A surface Hf atom (bonded to 6 O; 0.9 Å below the adsorbate-free surface's top heavy atom) beside intact adsorbed Ru(EtCp)2 on HfO2(001) (monoclinic, clean surface) (surface coverage 0.95 nm⁻²) was studied in PBEsol ΔSCF on r2SCAN+rVV10 geometries (remark: its lab check passed, but had no case like this; the surface is metastable, as it has a lower form; partly dissociated, with a bond stretched by over 18%; a bond of the surface opens; less sure, as electrons probably drifted into a level that the hole pulls down; less sure for a transition metal in a compound), where its XPS chemical shift of Hf 4f7/2 from the substrate component equals -0.12 eV.
Interstitial He (He_{i}) in tetragonal RuO2 [P4_2/mnm, tetragonal] (He dissolved from He gas into its most stable position, adjacent to 6 O and 2 Ru) was studied in DFT-r2SCAN (remark: not checked against measurements; run without spin, though r2SCAN would give the crystal moments), where its E_sol (no ZPE) equals 2.16 eV and its ZPE-corrected solution energy equals 2.28 eV.
initially bare tetragonal SrTiO3(001), SrO-ended, after replacing 0.8 O per nm² by 2 F each (1.21 nm² cell) was studied in r2SCAN+rVV10 (remark: from a provisional projection), where its pre-modification mean ICOHP of the back bonds to O that survive, at surface Sr that becomes bonded to 1 added F equals -0.62 eV and its back-bond strength as mean ICOHP after modification, intact Sr–O bonds of surface Sr bonded to 1 added F equals -0.60 eV.
Within optB88-vdW//rev-vdW-DF2, C2H2* dissociation to CHC* and H* on the Al/Ir-terminated IrAl(110) surface at a preadsorbed Al coverage of 15.6 nm⁻² (cell cross-section 1.02 nm^2) (remark: not checked against measurements) is found to have a reaction energy with each species adsorbed separately of 0.88 eV.
Within rev-vdW-DF2//r2SCAN+rVV10, the reaction 1/2 H2(g) → H(surface) on initially bare Mo(100), after adsorbing 7.6 H per nm² (0.79 nm² cell) (remark: r2SCAN+rVV10 missed its lab check; r2SCAN+rVV10's magnetism here may be an artefact) is found to have a mean energy change of the reaction on going from zero to this coverage of -0.65 eV and a mean reaction energy between 5.1 nm⁻² and this coverage of -0.64 eV.
Within r2SCAN+rVV10, TaCl5 on pristine cubic (bixbyite) In2O3(111) (non-dissociative adsorption, θ = 0.56 nm⁻²) (remark: not checked against measurements; partly dissociated, with a bond stretched by over 18%; at best metastable, as a reacted form is lower in r2SCAN+rVV10) is found to have a ΔE_ads (negative means binding) of -3.07 eV.
Migration of the He interstitial in orthorhombic IrSi [Pnma, orthorhombic] (kick-out path with He replacing lattice Si, fastest axis [010]) was studied in r2SCAN + harmonic transition-state theory (remark: not checked against measurements; the barrier within one plane is at rougher settings; one hop wasn't confirmed by a DFT saddle, so a barrier may be higher; most of the impurity would be trapped at vacancies, so a measured diffusivity would be lower), where its log10 of the diffusion coefficient in m²/s at 100 °C equals -19.3, its log10 of the diffusion coefficient in m²/s at 400 °C equals -13.3, its log10 of the diffusion coefficient in m²/s at 800 °C equals -10.4, its effective activation energy of diffusivity, −kB d(ln D)/d(1/T), at 400 °C equals 1.01 eV and its log₁₀ of the diffusivity prefactor in m²/s at 400 °C equals -5.7.
Within DFT-r2SCAN, a La–N defect pair (La_{Hf}–N_{O}) in tetragonal HfSiO4 [I4_1/amd, tetragonal] (charge 0, Cs symmetry, atom: the defect's N, with 1 Si, 1 Hf and 1 La as neighbours) is found to have a largest eigenvalue of the on-site force-constant matrix (all other atoms held fixed) of 29.2 eV/Å², a self-force constant along the middle principal axis with the rest of the lattice frozen of 8.20 eV/Å² and a minimum principal value of the onsite force-constant tensor Φii (all other atoms clamped) of 3.52 eV/Å².
gaseous As(SiMe3)Cl2 (name: dichloro(trimethylsilyl)arsine) was studied in binary-encounter-Bethe (BEB) theory on G0W0 levels//ωB97X-D3(BJ) (remark: not checked against measurements), where its position of the maximum in the electron ionisation cross-section equals 66 eV.
Within RPBE//rev-vdW-DF2, Co(acac)2 adsorbed on Si-terminated CoSi2(111) precovered with 2.7 acac per nm² (1.49 nm² cell, acac: acetylacetonate) (remark: the same calculation in rev-vdW-DF2 missed its lab check on clean surfaces; an adsorbed state may be short-lived; the search may have missed a lower arrangement of the layer) is found to have a binding energy to the surface (negative if bound) of 0.24 eV.
Within DFT-r2SCAN, interstitial H near the interface of Al2O3 on 4H-SiC(0001) (0.4 Å into the amorphous Al2O3 from interface 2, the C face, (000-1), of 4H-SiC against Al2O3, bonded to 1 C at charge +1, bonded to 1 C at charge -1) (remark: one site in one model; one charge is only metastable; includes a wider rearrangement of the stack; the H stays a proton, with its electrons on the stack's own atoms; the same calculation in HSE06 missed its lab check) is found to have a thermodynamic transition level ε(0/-1) relative to the 4H-SiC valence band maximum of -1.80 eV.
Within transition-state theory on rev-vdW-DF2//r2SCAN+rVV10, the reaction N-AlMe(OiPr)* + N2H4 → N-Al(OiPr)(NHNH2)* + CH4 (co-reactant's ligand exchange; following N-H* + AlMe2(OiPr) → N-AlMe(OiPr)* + CH4; the grafted Al is bonded to one N and two NH2 of the surface) on β-Si3N4(0001) terminated with 6.0 NH2 and 6.0 NH groups per nm² (slab area 1.50 nm² per cell) (remark: r2SCAN+rVV10 missed its lab check on barriers; a lower path may exist) is found to have a log10(kf/s⁻¹) at 300 °C starting from the adsorbed pre-reaction complex of 3.4 and a log10(kf/s⁻¹) at 400 °C starting from the adsorbed pre-reaction complex of 4.9.
Co on Sn's site in rutile SnO2 [P42/mnm] (charge +1, spin 1, about C2v symmetry, nucleus: Co with 6 O at 1.81 to 1.99 Å, part of the defect and with the most spin) was studied in DFT-HSE06 (remark: not checked against measurements; the ground state is unsure), where its CQ(⁵⁹Co) equals -134 MHz and its EFG asymmetry parameter η equals 0.43.
Within r2SCAN-D4//ωB97X-D3(BJ), the prereactive complex in the gas-phase abstraction reaction of Pt(CH3)2(CO)2 with NH2 forming Pt(CH2)(CH3)(CO)2 and NH3 (spin doublet) (remark: not checked against measurements) is found to have an enthalpy at 298 K with respect to the infinitely separated reactants of 0.0 kJ mol⁻¹.
the step in which adsorbed CH2CHCHO and adsorbed O react to give adsorbed CH2CHCO and adsorbed OH on Ni(111) was studied in r2SCAN+rVV10//rev-vdW-DF2 (remark: not checked against measurements), where its reaction energy with each species adsorbed separately equals 0.11 eV.
the elementary step CHCHCCHC* + * → CHCHCCH* + C* on Rh(100) was studied in RPBE//rev-vdW-DF2 (remark: not checked against measurements), where its reaction energy with each species adsorbed separately equals -0.82 eV.
The band of the rock of CH3 bonded to N (mixed with the antisymmetric N-C stretch of CH3 bonded to N; the 3rd highest in wavenumber of 3 such; 2 modes per cell) at the reacting site after the step HfCp(NMe2)3 → Hf(C5H5)(NMe2)2* + NMe2* on p(2×2) buckled-dimer reconstruction of clean Si(100) (supercell cross-section 1.2 nm²) was studied in DFT-PBEsol (remark: not checked against measurements; the product may have lower forms; rough, from few k-points), where its infrared band strength per cell, summed over the two in-plane axes equals 8.0 km/mol.
Within rev-vdW-DF2, COOH adsorbed on Ru(10-15) precovered with 1.2 chd per nm² (1.69 nm² cell, chd: 1,3-cyclohexadiene) (remark: this method missed its lab check on clean surfaces) is found to have a formation energy E_f with respect to gaseous H2O, CH4 and H2 of 0.82 eV.
aqueous-phase Si–N bond cleavage by H2O in the silicon nitride model cluster SiF3-NHSiH3 (no extra explicit H2O, [etchant] = 1 M, alternative associative pathway, not the lowest found) was studied in ωB97M-V/SMD//B3LYP-D4 (remark: this method missed its lab check; ωB97M-V's Si-N barriers are far below those from measured etch rates), where its activation free energy at 25 °C (largest rise from the reactants or any earlier minimum) equals 105.4 kJ mol⁻¹.
Within rev-vdW-DF2 with spin-orbit coupling, a bilayer of WSiGeN4 (N-Ge-N-W-N-Si-N from the bottom) on MoSi2N4 in AbBcBbA CaAbAaC stacking (stacking listed bottom to top, anions in uppercase, layers strained to a common in-plane lattice constant) (remark: not checked against measurements) is found to have a VBM at Γ relative to the vacuum level above of -5.015 eV, a fraction of the VBM probability density in layer 1 from the bottom of 94 %, a fraction of the VBM probability density in layer 2 from the bottom of 6 %, a conduction band edge at K with respect to the vacuum level above the slab of -3.487 eV, a fraction of the CBM probability density in layer 1 from the bottom of 100 % and a fraction of the CBM probability density in layer 2 from the bottom of 0.00 %.
Hf on Al's site next to Hf on Al's site in α-Al2O3 [R-3c] (charge 0, spin 1, about Ci symmetry, nucleus: O with 3 Al at 1.83 to 1.98 Å and 1 Hf at 2.08 Å, 2.08 Å from the atom with the most spin, mean of 2 alike) was studied in PBEsol on HSE06 geometries (remark: the ground state is unsure), where its isotropic part of the ¹⁷O hyperfine tensor equals -3.04 MHz, its anisotropic ¹⁷O hyperfine coupling constant b (A∥ = a + 2b) equals -1.18 MHz and its spin-up minus spin-down electron count in the atom's Voronoi cell equals 0.044 electrons.
Within LAK on r2SCAN geometries, an O atom (bonded to 2 In and 3 Zn; 3.36 Å from the defect) at interstitial H (charge -1; as a hydroxyl; nearest metals Zn at 2.5 Å, Zn at 2.5 Å, Zn at 2.6 Å, Zn at 2.7 Å and In at 2.9 Å) in a-InZnO (In:Zn = 1:5) (remark: such values missed their lab check; a learned potential made the glass; it may ionize in a larger cell; metals trap two of the electrons, and in HSE06 such forms are almost never as stable as charge +1; includes a lasting rearrangement of the glass) is found to have an electric quadrupole coupling constant C_Q of the O-17 nucleus of -1.65 MHz.
the aqueous cleavage of the Sc-O bond of ScF2(H2O)-OSc(OH)2(H2O) (a cluster model of Sc2O3) by water (3 further explicit waters, in pure water, hydrolysis) was studied in LC-ωPBE-D3(BJ)/SMD//B3LYP-D4 (remark: this method missed its lab check; the metal has fewer neighbors than in many solids, so may react far more easily than its film; the metal may hold too few waters; ωB97M-V's barriers on metals are below measured ones; forms with a further bridge, which can be much lower, were left out), where its activation free energy at 25 °C (largest rise from the reactants or any earlier minimum) equals 45.8 kJ mol⁻¹ and its per-bond log10 TST rate (rate in s⁻¹) in water alone at T = 25 °C equals 4.8.
Within ωB97M-V//ωB97X-D3(BJ), the reactant complex of the gas-phase protolysis Ta(CH3)3Cl2 + CH3OH → Ta(CH3O)(CH3)2Cl2 + CH4 (singlet) (remark: not checked against measurements) is found to have an enthalpy at 298 K with respect to the infinitely separated reactants of -35.8 kJ mol⁻¹.
An In atom (bonded to 6 O; 2.75 Å from the defect) at interstitial H (charge +1; as a hydroxyl; nearest metals In at 2.5 Å, In at 2.7 Å, Ga at 2.7 Å, In at 2.7 Å and In at 2.9 Å) in a-InGaO (In:Ga = 2:1) was studied in LAK on r2SCAN geometries (remark: such values missed their lab check, which had only other elements; a learned potential made the glass), where its indium-115 quadrupolar coupling C_Q equals 141 MHz.
a parallel bilayer of H-WTe2 on ZrS2 in AbC CaC stacking (stacking listed bottom to top, anions in uppercase, layers strained to a common in-plane lattice constant) was studied in optB86b-vdW (remark: not checked against measurements; rough, as the gap is nearly or fully closed), where its electrostatic potential jump from the vacuum below to the vacuum above equals 630.7 mV.
the decomposition of SiHCl3* to SiHCl2* + Cl* over silicon-terminated tetragonal MoSi2(112) with preadsorbed oxygen (12.1 atoms/nm²) (cell cross-section 1.24 nm^2) was studied in optB88-vdW//rev-vdW-DF2 (remark: the same calculation in rev-vdW-DF2 missed its lab check on clean surfaces' barriers; the layer has a lower arrangement that the search missed; the surface itself rearranges; may include a further rebuilding of the surface; the barrier may be too low, as DFT didn't follow the whole path), where its energy of the activated complex relative to the reactant in the gas phase equals 0.57 eV.
Within PBEsol on rescaled r2SCAN geometries, a free-standing 1.75 nm thick (001) film of TiSi [Pnma] (28 atomic layers, both faces Si/Ti-terminated and cut 1.13 Å above the next Si/Ti layer) (remark: not checked against measurements) is found to have a formation energy per atom relative to the parent bulk crystal at 0 K of 0.226 eV/atom and an energy relative to bulk, normalised to the nominal surface area (T = 0 K) of 2.17 J/m².
A surface O atom (bonded to Si, and to Ta of the adsorbate; level with the adsorbate-free surface's top heavy atom) beside the adsorbed product of the step O-Ta(NMe2)4* + H → O-Ta(NMe2)3* + HNMe2 (earlier: Ta(NMe2)5 binds at O-H and loses NMe2 as HNMe2) on (101) surface of α-cristobalite SiO2 with a single-silanol density of 4.9 nm⁻² (surface coverage 0.61 nm⁻²) was studied in r2SCAN on r2SCAN+rVV10 geometries (remark: the product may have lower forms), where its ground-state q_Bader(O) equals -1.46 e and its final-state partial charge on O from Bader analysis, including the charge of the core hole equals -0.84 e.
Within harmonic transition-state theory on RPBE//rev-vdW-DF2, the step cyclo[C(CH2CH3)(SiI2)CHCHCHCH]* → (C5H4Et)* + SiI2* on Ni/Si-terminated NiSi(010) (axes b < a < c) (remark: a lower path, on which other bonds change too, may exist; may include a sideways shift of the top layer, which this method favours; only an estimate, as no saddle converged) is found to have a log10 kf(200 °C) in s⁻¹ of 2.8, a log10 kf(300 °C) in s⁻¹ of 4.8, a log10 kf(400 °C) in s⁻¹ of 6.2 and a common logarithm of the rate constant of the back reaction in s⁻¹ per site, at 300 °C and unit coverages of -0.3.
PF3 adsorbed on Ru/Si-terminated CsCl-type RuSi(110) precovered with 14.4 Si per nm² (0.97 nm² cell) was studied in optB88-vdW//rev-vdW-DF2 (remark: the same calculation in rev-vdW-DF2 missed its lab check on clean surfaces; an adsorbed state may be short-lived; it binds differently on the clean surface), where its shift in adsorption energy vs. the clean surface (positive if weaker) equals 1.23 eV.
Within rev-vdW-DF2, C2H2* → 2 CH* on Si-terminated Mo3Si(110) with 11.8 nm⁻² of preadsorbed N (cell cross-section 1.35 nm^2) (remark: this method missed its lab check on clean surfaces' barriers; the layer has a lower arrangement that the search missed; the surface itself rearranges; the layer rearranges into a lower form than its reference; may include a further rebuilding of the surface; any barrier to entering the layer is left out) is found to have an energy of the activated complex relative to the reactant in the gas phase of -0.97 eV.